Computed values

Formula & lab value & Method & Remark & Result \\
\hline
V$_{3}$Ge/Ge(111) interface & - & r²SCAN with HSE06 band edges & - & electron barrier 0.582 eV; hole barrier 0.0702 eV \\
rutile-type SnO$_{2}$(100) covered by Ag(001) & Ag on SnO2: Schottky barrier for electrons 0.65 eV (298 K, photoresponse) & r²SCAN+rVV10 with HSE06 band edges & - & electron barrier -0.713 eV \\
cubic Ca(100) deposited on chalcopyrite MgGeP$_{2}$(110) & - & r²SCAN+rVV10 with HSE06 band edges & this method failed a lab check: a barrier's change between two metals on one substrate & electron barrier 0.324 eV; hole barrier 1.76 eV \\
monoclinic Pt$_{3}$Si(10$\bar{1}$) deposited on rhombohedral RbLaO$_{2}$(10$\bar{1}$4) & - & r²SCAN+rVV10 with HSE06 band edges & this method failed a lab check: a barrier's change between two metals on one substrate & electron barrier 2.19 eV; hole barrier 2.55 eV \\
rhombohedral trifluoride-type AlF$_{3}$(10$\bar{1}$0) covered by Sn(100) & - & r²SCAN+rVV10 with HSE06 band edges & - & electron barrier 1.85 eV \\
GaS monolayer/NbSe$_{2}$ interface & - & r²SCAN+rVV10 with HSE06 band edges & this method failed a lab check: a barrier's change between two contacts, against spectra & electron barrier 2.02 eV; hole barrier 1.25 eV \\
face-centered cubic Al(110) deposited on orthorhombic LaScO$_{3}$(100) & - & r²SCAN+rVV10 with HSE06 band edges & this method failed a lab check: a barrier's change between two metals on one substrate & electron barrier 1.98 eV; hole barrier 3.86 eV \\
Fm-3m NiSi2(110) on Fd-3m C(100), fit 3 & - & r²SCAN+rVV10 with HSE06 band edges & this method failed a lab check: a barrier's change between two metals on one substrate & electron barrier 4.47 eV; hole barrier 0.836 eV \\
Au/AlGaAs$_{2}$(110) interface & - & r²SCAN with HSE06 band edges & this method failed a lab check: a barrier's change between two contacts on one III–V crystal; this method failed a lab check: a barrier's change between two nitrides or other such compounds on Si or Ge & electron barrier 1.13 eV; hole barrier 0.605 eV \\
monoclinic Nb$_{2}$Se$_{3}$(10$\bar{1}$) deposited on NaCl-type LiI(110) & - & r²SCAN+rVV10 with HSE06 band edges & this method failed a lab check: a barrier's change between two metals on one substrate & electron barrier 3.37 eV; hole barrier 1.59 eV \\
Pnnm CuSe2(010) on R-3c InF3(01-12) & - & r²SCAN+rVV10 with HSE06 band edges & this method failed a lab check: a barrier's change between two metals on one substrate & electron barrier 1.23 eV; hole barrier 5.21 eV \\
cubic SrHg(110) deposited on orthorhombic Bi$_{2}$MoO$_{6}$(100) & - & r²SCAN+rVV10 with HSE06 band edges & this method failed a lab check: a barrier's change between two metals on one substrate & electron barrier 0.0515 eV; hole barrier 2.99 eV \\
Cu3Au-type NbIr$_{3}$(110) deposited on orthorhombic perovskite YScO$_{3}$(100) & - & r²SCAN+rVV10 with HSE06 band edges & this method failed a lab check: a barrier's change between two metals on one substrate & electron barrier 2.60 eV; hole barrier 3.70 eV \\
TaGe$_{2}$/Si(100) interface & - & r²SCAN with HSE06 band edges & - & electron barrier 0.374 eV; hole barrier 0.745 eV \\
P-6m2 NbN(10-12) on Fd-3m ZnAl2O4(100), fit 3 & - & r²SCAN+rVV10 with HSE06 band edges & this method failed a lab check: a barrier's change between two metals on one substrate & electron barrier 3.38 eV; hole barrier 2.66 eV \\
I4/mmm NbPd3(001) on F-43m InAs(100) & - & r²SCAN+rVV10 with HSE06 band edges & this method failed a lab check: a barrier's change between two metals on one substrate & electron barrier -0.0358 eV; hole barrier 0.327 eV \\